- vitreous AlN, reaction Al-N + HF → Al-F + H-N of one molecule with one Al-N bond, one typical site: 1.99 Å bond, attacked Al with 4 N neighbors, leaving N with 4 Al neighbors, angles to the bond 102°, 103° and 126°: PBE0-D3(BJ) on r²SCAN+rVV10 geometries (remark: a learned potential made the glass) theoretical band gap Eg at Γ of the pristine host (no molecule present) 4.45 eV